DFT results

Ca2 La1 Li1 O12 Ti4 (space group No. 139), 8 GPa by LDA -> average electron effective mass 0.52 m₀
cadmium zinc sulfide CdZn₄S₅ (space group No. 160) by PBEsol -> average electron effective mass 0.16 m₀